Simulation summary

Co_Si in diamond cubic elemental silicon was studied in DD-RSH-CAM (remark: may be too deep; less sure for a partly filled d or f shell; this method missed its lab check), where its (0/−1) thermodynamic transition level above the valence band edge equals 0.76 eV and its (0/−1) thermodynamic transition level below the conduction band edge equals 0.33 eV. As measured, Si (Fd-3m) has a defect level above the valence band of 0.39 eV (for Co, acceptor) and a defect level below the conduction band of 0.39 eV (for Co, single acceptor, substitutional Co, n-type, DLTS and Laplace DLTS).

The reaction [C6H5N]H* + MoO2Br2 → [C6H5N]MoO2Br* + HBr at a full inhibitor layer of aniline (bound by aniline + OH* → C6H6N* + H2O; 4.5 per nm²), less one molecule per cell, on amorphous Al2O3 surface with an OH density of 7.2 nm⁻² (1.11 nm² cell, gas at 10 Pa) was studied in transition-state theory on HSE06-D3(BJ)//r2SCAN+rVV10 (remark: not checked against measurements; one patch of a glass that a learned potential made; the slab has a lower form; with estimated vibrations), where its log10 of the net rate per site in s⁻¹ at 250 °C, ignoring competing reactions equals -3.2, its log10 of the net rate per site in s⁻¹ at 400 °C, ignoring competing reactions equals -2.7 and its log10 of the net rate per site in s⁻¹ at 550 °C, ignoring competing reactions equals -2.4.

The O_N-V_N associate in sinoite (disilicon dinitride oxide) (charge -1, spin 1/2, about C1 symmetry, nucleus: N with 3 Si at 1.69 to 1.88 Å, 1.88 Å from the atom with the most spin) was studied in DFT-HSE06, where its a_iso(¹⁴N) equals 62.5 MHz, its dipolar hyperfine coupling T of ¹⁴N (A∥ = A_iso + 2T) equals 2.62 MHz, its quadrupolar coupling constant CQ for nitrogen-14 equals -2.08 MHz, its quadrupolar asymmetry parameter ηQ equals 0.45, its Voronoi spin population of the atom equals 0.075 electrons and its s-orbital spin population in the atom's PAW sphere equals 0.020 electrons.

Sn on B's site beside Cl on N's site in free-standing monolayer h-BN was studied in DFT-HSE06 (remark: such sites, shapes and spins missed their lab check), where its nearest-neighbour Sn–N distance in charge state 0 equals 2.05 Å, its net atomic charge of Sn from Bader analysis, charge state 0 equals 1.13 e, its nearest-neighbour Cl–B distance in charge state 0 equals 1.80 Å, its net atomic charge of Cl from Bader analysis, charge state 0 equals -0.74 e, its μ_spin, net, at charge -1 equals 0.0 μB and its nearest-neighbour Sn–N distance in charge state -1 equals 2.12 Å.

Within rev-vdW-DF2, S_Ge in free-standing puckered monolayer GeS (remark: the same atoms are lower as another defect; not checked against measurements) is found to have a formation energy when neutral (from α-S and diamond-structure Ge) of 1.55 eV, a ΔEf, neutral charge state, Ge-rich conditions of 2.01 eV and a ΔEf, neutral charge state, S-rich conditions of 1.08 eV.

Within r2SCAN+rVV10, wurtzite GaN doped with 33.3% Lu on the cation sites ((0001) film at +3% biaxial strain, one quasi-random Ga32Lu16N48 cell, single domain) (remark: not checked against measurements) is found to have an elastic modulus C11 of 235 GPa, an elastic modulus C12 of 113 GPa, an elastic modulus C13 of 109 GPa, an elastic modulus C33 of 190 GPa and an elastic modulus C44 of 85 GPa.

The Li_Zn-W_In associate in InGaZnO4 (indium gallium zinc oxide) (No. 10) (with its cations ordered, in its lowest form at each charge) was studied in DFT-HSE06 (remark: not checked against measurements), where its Ω_rel at q = 0 equals -5.0 Å^3.

Within DFT-r2SCAN, an O vacancy with added 2 H near the interface of orthorhombic Hf0.5Zr0.5O2(100) on amorphous SiO2 (0.7 Å into the orthorhombic Hf0.5Zr0.5O2 from interface 1) (remark: one site in one model; the same calculation in HSE06 missed its lab check) is found to have a CTL (+2/0) relative to the o-Hf0.5Zr0.5O2 VBM of 3.48 eV.

Within RPBE//rev-vdW-DF2, H2* + O* → OH* + H* on Ru(10-15) (8.9 O/nm² precoverage) (1.35 nm² cell) (remark: the layer rearranges into a higher form than its reference, and a lower one may exist; the search may have missed a lower arrangement of the layer) is found to have a transition-state energy relative to the separately adsorbed reactants of 0.44 eV, an activation energy of the reverse reaction from the separately adsorbed products of 1.45 eV and a difference in gas-referenced transition-state energy between the covered and clean surfaces (covered − clean) of 1.49 eV.

Within harmonic transition-state theory on optB88-vdW//rev-vdW-DF2, the decomposition CH2C* → CHC* + H* over Si-terminated PtSi(011), indexed with b < a < c (remark: the same calculation in rev-vdW-DF2 missed its lab check on barriers; the surface itself rearranges) is found to have a log10 kf(200 °C) in s⁻¹ of 5.7, a log10 kf(300 °C) in s⁻¹ of 7.1 and a log10 kf(400 °C) in s⁻¹ of 8.0.

Within r2SCAN + T-matrix and Boltzmann transport, Mg_In in cubic diindium trioxide (C2-symmetric In site, charge +1, no free-carrier scattering) (remark: this method missed its lab check on dopants that give free carriers; the defect's scattering is probably a little low) is found to have a defect concentration for a 10% reduction in lattice thermal conductivity at 300 K of 6.1e+19 per cm³.

an antiparallel bilayer of HfSe2 on GaSe with its upper layer shifted 5/6 of the cell's long diagonal from AbbA AcB stacking (sites lettered from the bottom, anions in capitals, strained to a common lattice, AbbA BaC is at 1/3) was studied in r2SCAN+rVV10 (remark: not checked against measurements), where its ΔE_stack w.r.t. AbbA BaC equals 35.63 meV per unit cell, its interlayer distance between facing atomic planes equals 3.564 Å and its electrostatic potential step Δφ across the slab (vacuum above minus below) equals -81.9 mV.

The reaction [C5H9O2]* + HfCp(NMe2)3 → NMe2* + [C5H9O2]Hf(C5H5)(NMe2)2* (HfCp(NMe2)3 = (cyclopentadienyl)tris(dimethylamido)hafnium) at a full inhibitor layer of pivalic acid (bound by tBuCOOH + OH* → C5H9O2* + H2O; 3.3 per nm²) on amorphous HfO2 surface with an OH density of 6.7 nm⁻² (1.19 nm² cell, gas at 10 Pa) was studied in transition-state theory on optB88-vdW//r2SCAN+rVV10 (remark: not checked against measurements; from a constrained structure, not a true saddle; one patch of a glass that a learned potential made; the final products' energy is unknown; with estimated vibrations), where its log10 of the net rate per site in s⁻¹ at 150 °C, ignoring competing reactions equals -32.0, its log10 of the net rate per site in s⁻¹ at 250 °C, ignoring competing reactions equals -27.2 and its log10 of the net rate per site in s⁻¹ at 350 °C, ignoring competing reactions equals -24.0.

Within transition-state theory on optB88-vdW//r2SCAN+rVV10, the reaction Mo(CO)6 → Mo(CO)5* + CO* at a full inhibitor layer of benzenethiol (bound by PhSH → C6H5* + S* + ½ H2; 2.0 per nm²), less one molecule per cell, on W (110), bare (1.48 nm² cell, gas at 10 Pa) (remark: not checked against measurements; an upper limit; with estimated vibrations) is found to have a base-10 logarithm of the reactive sticking coefficient, 250 °C of 0.0.

the gas-phase reaction Ge(OtBu)4 + H2S → Ge(OtBu)3(SH) + tBuOH was studied in transition-state theory on ωB97M-V//PBE0-D3(BJ) (remark: not checked against measurements; the barrier from the reactants' complex may be much higher), where its log10(k_obs/s⁻¹) under pseudo-first-order conditions, 100 Pa co-reactant, 200 °C equals -9.9, its log10(k_obs/s⁻¹) under pseudo-first-order conditions, 100 Pa co-reactant, 300 °C equals -7.8 and its log10(k_obs/s⁻¹) under pseudo-first-order conditions, 100 Pa co-reactant, 400 °C equals -6.2.

Within optB88-vdW//rev-vdW-DF2, the reaction SiOC(CH3)(CHC(CH3)(O))* → acac* + Si* on Ni/Si-terminated NiSi(111) (acac: acetylacetonate) (remark: not checked against measurements; the surface itself rearranges) is found to have a reaction energy with each species adsorbed separately of -0.49 eV.

Ta_Cu in CuAl2 (copper dialuminide) (No. 140) was studied in DFT-PBEsol (remark: not checked against measurements), where its ΔEf relative to the most stable Ta site (Cu-rich limit set by E_f = 0 for a native defect) equals 1.94 eV, its ΔEf relative to the most stable Ta site (Al-rich limit set by E_f = 0 for a native defect) equals 0.61 eV and its formation energy above that of the most favorable Ta site, for chemical potentials at the middle of their allowed range equals 1.28 eV.

the reaction SiFN(CH3)2* → N(CH3)2* + SiF* on Si-terminated NbSi2(10-12) was studied in RPBE//rev-vdW-DF2 (remark: not checked against measurements), where its reaction energy with each species adsorbed separately equals -0.39 eV.

YHg (No. 221) (r2SCAN structure) was studied in HSE06 + Boltzmann transport with a constant relaxation time (remark: the same calculation in r2SCAN missed its lab check on Hall coefficients for a constant mean free path; the mean Hall coefficient's sign depends on the scattering that is assumed), where its ordinary low-field Hall coefficient RH at 295 K (negative for electrons) equals -0.112 ×10⁻¹⁰ m³/C.

Within HSE06 on r2SCAN geometries, a Zn atom (bonded to 4 O at 1.93 to 2.08 Å) in amorphous In-Zn-O with In:Zn = 1:3 (defect-free, quenched sample 3) (remark: such values missed their lab check; a learned potential made the glass) is found to have a C_Q(⁶⁷Zn) of 18.2 MHz.

Al on N's site (2.3 Å into the amorphous HfO2 from the electrode's outer plane; nearest its centre are Al at 0.0 Å, O at 1.9 Å and O at 1.9 Å) in a stack of amorphous layers of HfO2 and SiO2 between TiN(001) contacts with 1.7 × 10¹⁴ cm⁻² of additional oxygen was studied in PBEsol on r2SCAN geometries (remark: atoms' shifts narrowly missed their lab check; one small model of the interface; includes a wider rearrangement of the stack; atoms move off their sites), where its initial-state shift in the 1s binding energy of one nitrogen atom caused by the defect centered 3.7 Å away equals 0.15 eV and its initial-state shift in the 1s binding energy of one oxygen atom caused by the defect centered 3.7 Å away equals -0.02 eV.

the AbC/AcB structure of antiparallel (AP) bilayer ZrSe2 (sites lettered from the bottom, anions in capitals) was studied in r2SCAN+rVV10 (remark: not checked against measurements), where its valence band maximum at the Γ point with respect to the top-surface vacuum level equals -5.927 eV, its layer-projected weight of the valence band maximum (VBM) on layer 1 from the bottom equals 78 %, its layer-projected weight of the valence band maximum (VBM) on layer 2 from the bottom equals 22 %, its E_CBM at M w.r.t. the vacuum above the top surface equals -5.164 eV, its wavefunction weight on layer 1 from the bottom at the conduction band edge Ec equals 1 % and its wavefunction weight on layer 2 from the bottom at the conduction band edge Ec equals 99 %.

Within CCSD(T)//ωB97X-D3(BJ), gaseous RhO(OH)2 (name: dihydroxooxorhodium) (remark: not checked against measurements; a ground state's spin is unsure) is found to have an adiabatic ionisation potential (AIP) of 10.13 eV, an adiabatic electron affinity EA_ad of 2.19 eV and a vertical detachment energy of the anion of 2.32 eV.

PtBi2 (platinum dibismuthide) (No. 157) (r2SCAN structure) was studied in LAK + Boltzmann transport with a constant mean free path (remark: the same calculation in r2SCAN missed its lab check; without dispersion, so weakly bound layers or chains may lie too far apart), where its nH(295 K) from the magnitude of the mean Hall coefficient equals 0.850 ×10²² cm⁻³ and its Hall mobility μH at 295 K per nanometer of mean free path equals 2.54 cm2/V·s.